DFT results

Formula & Symmetry & experimental value & Theory & Remark & Result \\
\hline
ZnMn2SnO6 & R3 & - & hybrid DFT (HSE06) & - & optical dielectric constant 6.49; refractive index n 2.55; birefringence 0.092; normal-incidence reflectance below the band gap 0.190; α_e 16.8 Å³ per formula unit \\
monoclinic lithium indium double tungstate & C2/c, monoclinic & - & DFT (r2SCAN) & - & optical dielectric constant 4.36; ε_ionic 10.4; refractive index n 2.09; birefringence 0.153; normal-incidence reflectance below the band gap 0.124; α_e 17.5 Å³ per formula unit \\
rhombohedral Nb3Sb(PO4)6 & R3, rhombohedral & - & DFT (r2SCAN) & - & optical dielectric constant 3.53; ε_ionic 10.0; refractive index n 1.88; birefringence 0.042; normal-incidence reflectance below the band gap 0.093; α_e 53.9 Å³ per formula unit \\
orthorhombic stannous telluride & Pnma, orthorhombic & SnTe (Fm-3m): electronic permittivity = 45; SnTe (rock salt, Fm-3m): refractive index = 6.5 (300 K) & r2SCAN and r2SCAN+rVV10 & - & optical dielectric constant 20.3; ε_ionic 18.0; refractive index n 4.50; birefringence 0.729; normal-incidence reflectance below the band gap 0.405; α_e 13.3 Å³ per formula unit \\
AgAlO2 & Pna21 & - & DFT (r2SCAN) & - & optical dielectric constant 3.85; ε_ionic 4.99; refractive index n 1.96; birefringence 0.016; normal-incidence reflectance below the band gap 0.106; α_e 5.93 Å³ per formula unit \\
trigonal LaFeIrO6 & P312, trigonal & - & r2SCAN+U and HSE06 & - & optical dielectric constant 6.21; ε_ionic 24.0; refractive index n 2.49; birefringence 0.409; normal-incidence reflectance below the band gap 0.182; α_e 18.2 Å³ per formula unit \\
RbCa(NH2)3 & C2/c & - & DFT (r2SCAN) & has imaginary modes & optical dielectric constant 2.72; refractive index n 1.65; birefringence 0.096; normal-incidence reflectance below the band gap 0.060; α_e 11.2 Å³ per formula unit; maximum polar LO phonon wavenumber 3493 cm⁻¹ \\
monoclinic zirconium(IV) molybdate & C2/c, monoclinic & - & hybrid DFT (HSE06) & - & optical dielectric constant 4.26; refractive index n 2.06; birefringence 0.064; normal-incidence reflectance below the band gap 0.121; α_e 17.9 Å³ per formula unit \\
monoclinic LiCo2P3O10 & P21/m, monoclinic & - & hybrid DFT (HSE06) & - & optical dielectric constant 2.83; refractive index n 1.68; birefringence 0.017; normal-incidence reflectance below the band gap 0.065; α_e 15.8 Å³ per formula unit \\
tetragonal Rb2SrV4O12 & P4/nbm, tetragonal & - & DFT (r2SCAN) & - & optical dielectric constant 3.05; refractive index n 1.75; birefringence 0.062; normal-incidence reflectance below the band gap 0.074; α_e 32.5 Å³ per formula unit; maximum polar LO phonon wavenumber 1026 cm⁻¹ \\
orthorhombic MnTiSb2O8 & Cmmm, orthorhombic & - & r2SCAN+U and HSE06 & - & optical dielectric constant 4.59; ε_ionic 14.4; refractive index n 2.14; birefringence 0.169; normal-incidence reflectance below the band gap 0.132; α_e 17.9 Å³ per formula unit \\
orthorhombic copper(I) gallium oxide & Pna21, orthorhombic & - & DFT (r2SCAN) & - & optical dielectric constant 5.69; ε_ionic 6.37; refractive index n 2.38; birefringence 0.089; normal-incidence reflectance below the band gap 0.167; α_e 6.94 Å³ per formula unit \\
LaCuOSe & P4/nmm & - & DFT (r2SCAN) & - & optical dielectric constant 7.15; ε_ionic 12.5; refractive index n 2.67; birefringence 0.205; normal-incidence reflectance below the band gap 0.208; α_e 11.6 Å³ per formula unit \\
monoclinic PdN2F3 & C2/m, monoclinic & - & hybrid DFT (HSE06) & - & optical dielectric constant 3.30; refractive index n 1.82; birefringence 0.592; normal-incidence reflectance below the band gap 0.084; α_e 8.96 Å³ per formula unit \\
triclinic SrV2(P2O7)2 & P-1, triclinic & - & hybrid DFT (HSE06) & - & optical dielectric constant 2.90; refractive index n 1.70; birefringence 0.056; normal-incidence reflectance below the band gap 0.068; α_e 24.0 Å³ per formula unit \\
tetragonal Ba2SrSn2O7 & I4/mmm, tetragonal & - & hybrid DFT (HSE06) & - & optical dielectric constant 3.79; refractive index n 1.95; birefringence 0.010; normal-incidence reflectance below the band gap 0.103; α_e 20.8 Å³ per formula unit \\
triclinic PdGaF6 & P-1, triclinic & - & r2SCAN and HSE06 & - & optical dielectric constant 2.84; ε_ionic 3.39; refractive index n 1.69; birefringence 0.065; normal-incidence reflectance below the band gap 0.065; α_e 8.75 Å³ per formula unit \\
rhombohedral Ba3SrMg2Te2O12 & R3m, rhombohedral & - & hybrid DFT (HSE06) & - & optical dielectric constant 3.57; refractive index n 1.89; birefringence 0.003; normal-incidence reflectance below the band gap 0.095; α_e 29.1 Å³ per formula unit \\
tetragonal BiNiTaO6 & P42nm, tetragonal & - & r2SCAN+U and HSE06 & - & optical dielectric constant 5.26; ε_ionic 17.0; refractive index n 2.29; birefringence 0.183; normal-incidence reflectance below the band gap 0.154; α_e 15.1 Å³ per formula unit \\
KBa4Bi3O & I4/mcm & - & r2SCAN and r2SCAN+rVV10 & - & optical dielectric constant 7.79; ε_ionic 7.49; refractive index n 2.79; birefringence 0.038; normal-incidence reflectance below the band gap 0.223; α_e 55.8 Å³ per formula unit \\
Na2BeGeO4 & P21/c & - & DFT (r2SCAN) & - & optical dielectric constant 2.70; ε_ionic 4.29; refractive index n 1.64; birefringence 0.014; normal-incidence reflectance below the band gap 0.059; α_e 7.85 Å³ per formula unit \\
tetragonal NaTbO2 & I41/amd, tetragonal & - & hybrid DFT (HSE06) & - & optical dielectric constant 3.38; refractive index n 1.84; birefringence 0.017; normal-incidence reflectance below the band gap 0.087; α_e 5.81 Å³ per formula unit \\
monoclinic CsNa2Be6(BO3)5 & C2, monoclinic & - & DFT (r2SCAN) & - & optical dielectric constant 2.41; ε_ionic 3.54; refractive index n 1.55; birefringence 0.045; normal-incidence reflectance below the band gap 0.047; α_e 24.8 Å³ per formula unit \\
tetragonal Rb3PtH5 & P4/mbm, tetragonal & - & hybrid DFT (HSE06) & - & optical dielectric constant 2.95; refractive index n 1.72; birefringence 0.044; normal-incidence reflectance below the band gap 0.070; α_e 16.8 Å³ per formula unit \\
orthorhombic strontium lutetium oxide & Cmcm, orthorhombic & - & DFT (r2SCAN) & - & optical dielectric constant 3.93; ε_ionic 13.5; refractive index n 1.98; birefringence 0.085; normal-incidence reflectance below the band gap 0.108; α_e 11.6 Å³ per formula unit \\
monoclinic Ba5CaTe6 & C2/m, monoclinic & - & r2SCAN and r2SCAN+rVV10 & - & optical dielectric constant 5.49; ε_ionic 6.28; refractive index n 2.34; birefringence 0.002; normal-incidence reflectance below the band gap 0.161; α_e 70.9 Å³ per formula unit \\
tetragonal KPdPS4 & P42/mnm, tetragonal & - & hybrid DFT (HSE06) & - & optical dielectric constant 3.90; refractive index n 1.97; birefringence 0.309; normal-incidence reflectance below the band gap 0.107; α_e 22.4 Å³ per formula unit \\
Li6MoN4 & P42/nmc & - & hybrid DFT (HSE06) & - & optical dielectric constant 4.60; refractive index n 2.14; birefringence 0.174; normal-incidence reflectance below the band gap 0.132; α_e 14.0 Å³ per formula unit \\
Hg2AsCl2 & C2/m & - & hybrid DFT (HSE06) & - & optical dielectric constant 6.06; refractive index n 2.46; birefringence 0.190; normal-incidence reflectance below the band gap 0.178; α_e 19.0 Å³ per formula unit \\
tetragonal SrCaFe2As2F2 & P4mm, tetragonal & - & hybrid DFT (HSE06) & - & optical dielectric constant 50.9; refractive index n 7.14; birefringence 6.498; normal-incidence reflectance below the band gap 0.569; α_e 31.3 Å³ per formula unit \\
orthorhombic Ca2SnSe3 & Immm, orthorhombic & - & hybrid DFT (HSE06) & - & optical dielectric constant 8.69; refractive index n 2.95; birefringence 0.791; normal-incidence reflectance below the band gap 0.244; α_e 27.2 Å³ per formula unit \\
La2ThS5 & Pnma & - & DFT (r2SCAN) & - & optical dielectric constant 7.12; ε_ionic 12.8; refractive index n 2.67; birefringence 0.029; normal-incidence reflectance below the band gap 0.207; α_e 31.3 Å³ per formula unit \\